Simulation summary

* Ba<sub>3</sub>Sr(110) surface (Fm-3m), slab thickness = 6.8 Å: rSCAN work function Φ 2.53 eV